| formula | symmetry | system | method | remark | result |
|---|---|---|---|---|---|
| adsorbed F atom on free-standing monolayer 2H-WSe₂ under 2% biaxial compressive strain | - | - | hybrid DFT (HSE06) | not checked against measurements | formation energy when neutral (from F2 gas) -0.39 eV |
| amorphous In-Ga-Zn oxide (In:Ga:Zn = 1:4:1) | - | In atom (bonded to 6 O; 3.69 Å from the defect) at an O vacancy holding one H (charge +1; as H on metal; the missing O was bonded to 1 In, 2 Ga and 1 Zn; nearest metals Ga at 1.8 Å, Zn at 2.1 Å, Ga at 2.3 Å, In at 2.4 Å and Ga at 3.5 Å) | DFT (r2SCAN) | such values missed their lab check, which had only other elements; a learned potential made the glass | quadrupole coupling C_Q of ¹¹⁵In -299 MHz; field-gradient asymmetry η 0.56 |
| CH₃CH₂OH* dissociation to CH₂CH₂OH* and H* on the Ru(0001) surface at a Cp precoverage of 1.9 nm⁻² | - | 1.59 nm² cell | harmonic transition-state theory on r²SCAN+rVV10//rev-vdW-DF2 | the same calculation in rev-vdW-DF2 missed its lab check on clean surfaces' barriers | log10 of the forward rate constant in s⁻¹ (200 °C) 6.1; log10 of the forward rate constant in s⁻¹ (300 °C) 7.2; log10 of the forward rate constant in s⁻¹ (400 °C) 7.9; log10 of the backward rate constant in s⁻¹ (300 °C, per site at unit coverages) 3.9 |
| α-quartz germanium(IV) oxide | - | Hf replacing Ge complexed with Al replacing Ge (Hf_{Ge}–Al_{Ge}), charge 0, spin 1/2, about C1 symmetry | hybrid DFT (HSE06) | HSE06, which gave the structure, may spread the hole too far | net spin on all the Al atoms -0.01 electrons; net spin on all the Ge atoms 0.00 electrons; net spin on all the Hf atoms -0.01 electrons; net spin on all the O atoms 1.02 electrons |
| initially bare cubic TaN(100), then modified (N replaced by 3 F: 1.3 per nm²) | - | recoil ejection of F from the surface, kick along the outward normal to the F atom, which has 1 F-Ta bond to the surface and is outermost, 0.77 nm² cell at 0 K | r²SCAN molecular dynamics | not checked against measurements; the fragment may still share charge with the slab where its flight was stopped | outward kinetic energy left to the F once it has escaped (estimated after a recoil of 6.3 eV) 0.19 eV |
| tantalum diboride | P6/mmm, no. 191 | Na diffusing by the vacancy mechanism, on Ta's site, paired with a vacancy of Ta | optB86b-vdW on r²SCAN geometries | the same calculation in r2SCAN missed its lab check; a structure wasn't relaxed in its final electronic state | activation energy of diffusion at a fixed vacancy concentration 6.55 eV |
| Ge(100)-(2×1), with one SH and one H on each dimer, and every SH on the same side of the row | - | band of the Hf-Cl stretch of Cl bonded to Hf (the lower in wavenumber of 2 such; one mode per cell) at the reacting site after the step S-H* + HfCl4 → S-HfCl3* + HCl, 1.3 nm² cell | DFT (PBEsol) | not checked against measurements; the product may have lower forms; rough, from few k-points | infrared intensity (per cell, summed over both in-plane directions) 170 km/mol |
| (111) facet of CaF₂ | - | reaction Ca* + 2 F* + 2 HNMe2(g) → Ca vacancy + Ca(NMe2)2(g) + 2 HF(g) at a top Ca atom (originally bonded to 7 F), 1.52 nm² cell | r²SCAN+rVV10 | this method missed its lab check on which materials etch | overall reaction energy per atom removed 9.89 eV |
| an adlayer of NH3 on Al-terminated D023-ZrAl3(110) | - | 1.47 nm² cell | rev-vdW-DF2 | - | work function (5.4 per nm²) 2.25 eV; mean Bader charge per adsorbate (5.4 per nm²) -0.21 e; work function (6.1 per nm²) 2.30 eV; mean Bader charge per adsorbate (6.1 per nm²) -0.23 e |
| reaction Sc(Me-amd)Cp2(g) + 25/4 [AlH(CH3)2]2(g) → Al3Sc(s) + 2 AlCp(g) + 15/2 Al(CH3)3(g) + C2H4(g) + 2 HCN(g) + 13/2 H2(g) + 5/2 CH4(g) | - | Me-amd: N,N'-dimethylacetamidinate | CCSD(T) with measured sublimation enthalpies and rev-vdW-DF2's formation energy of the solid | - | reaction enthalpy at 298 K 9.69 eV |
| a-GaZnO (Ga:Zn = 1:2) | - | O atom (of those within 4 Å) whose 1s level changes most at an O vacancy (charge +2) | r²SCAN with half a core hole | such values missed their lab check; a learned potential made the glass; most sites include a lasting rearrangement of the glass | shift of the onset of the O K-edge absorption (relative to the same atom without the defect, highest of 31 sites) 0.79 eV; scatter (1σ) of the shift of the onset of the O K-edge absorption (over 31 sites) 0.44 eV; shift of the onset of the O K-edge absorption (relative to the same atom without the defect, mean over the 5 sites where it's bonded to 2 Ga and 1 Zn) 0.02 eV; shift of the onset of the O K-edge absorption (relative to the same atom without the defect, mean over the 4 sites where it's bonded to 2 Ga and 2 Zn) -0.01 eV; shift of the onset of the O K-edge absorption (relative to the same atom without the defect, mean over the 6 sites where it's bonded to 1 Ga and 2 Zn) -0.42 eV; shift of the onset of the O K-edge absorption (relative to the same atom without the defect, mean over the 10 sites where it's bonded to 1 Ga and 3 Zn) -0.02 eV |
| non-crystalline In–Ga–Zn oxide with [In]:[Ga]:[Zn] = 2:3:1 | - | In atom (with a share of the trapped electrons; neighbours O at 2.13, 2.15, 2.18 and 2.20 Å; nearest metal In at 2.77 Å; 2.04 Å from the defect) at an O vacancy with one H 2.6 Å away (charge -1; as H on metal; the missing O was bonded to 3 In; the metals nearest to the vacant site are In at 1.5 Å, In at 2.0 Å, In at 2.3 Å, Ga at 3.1 Å and Zn at 3.2 Å) | LAK ΔSCF on r²SCAN geometries | not checked against measurements; a learned potential made the glass; metals trap two of the electrons, and in HSE06 such forms are almost never as stable as charge +1; without the cell's charged background, about 0.2 eV higher per unit of positive charge | core-level In 3d binding-energy shift (relative to its element's mean in the defect-free film) -0.52 eV |